Computed values

crystal & system & theory & remark & result \\
\hline
CH₃CH(CH₃)OH(ads) → CH₃CH(CH₃)O(ads) + H(ads) on Mo(110) at a PF₃ precoverage of 3.6 nm⁻² & 1.12 nm² cell & optB88-vdW//rev-vdW-DF2 & the same calculation in rev-vdW-DF2 missed its lab check on clean surfaces' barriers; any barrier to entering the layer is left out & apparent activation energy relative to the gas-phase reactant -1.04 eV \\
reaction Ir(EtCp)(CO)2* → Ir(CO)2* + (EtCp)* on Ir(111) precovered with 1.9 (EtCp) per nm² & 1.61 nm² cell & r2SCAN+rVV10//rev-vdW-DF2 & the same calculation in rev-vdW-DF2 missed its lab check on clean surfaces' barriers; the barrier may be too high, as the path starts above the reactants' lowest state & apparent activation energy relative to the gas-phase reactant -2.76 eV; ΔΔE_TS (covered − clean, each vs. gas phase) 1.04 eV \\
the reaction RuF5* → RuF4* + F* on Ru(0001) precovered with 11.8 Si per nm² & 1.02 nm² cell & optB88-vdW//rev-vdW-DF2 & the same calculation in rev-vdW-DF2 missed its lab check on clean surfaces' barriers; the layer has a lower arrangement that the search missed; an earlier saddle may be higher; a reactant or product has no intact minimum; further bonds break past the saddle & apparent activation energy relative to the gas-phase reactant -4.71 eV \\
the reaction HCOOH* → HCOO* + H* on Rh(211) precovered with 1.7 hfac per nm² & 1.78 nm² cell, hfac: hexafluoroacetylacetonate & rev-vdW-DF2 & this method missed its lab check on clean surfaces' barriers; the layer has a lower arrangement that the search missed; the search may have missed a lower arrangement of the layer; any barrier to entering the layer is left out & apparent activation energy relative to the gas-phase reactant -0.58 eV \\